the N-terminated rock-salt TaN(111) / C11b MoSi2(110) junction, listed from the bottom up, matched at 7:3 surface cells, strained by up to 2.6%, each crystal's close-packed rows turned from the last one's by 19°
functional: PBEsol with spin–orbit coupling + Landauer transport
remark: the same calculation in r2SCAN missed its lab check on sharp joins of pure metals; an idealized interface; a layer is distorted or partly rebuilt; sensitive to the cell, as the crystal has few channels
specific resistance: 21.3 fΩ m²

[1-10] Σ3 asymmetric tilt GB of face-centered cubic Ag, boundary plane (55-7)/(-1-13)
functional: LAK + Landauer transport
remark: the same calculation in r2SCAN missed its lab check; may depend on the cell's size
specific resistance: 0.0954 fΩ m²
mean electron reflection probability (incident from the (55-7) grain): 7.48 %
mean electron reflection probability (incident from the (-1-13) grain): 7.84 %
Landauer conductance per area: 0.8030 ×10¹⁵ S/m²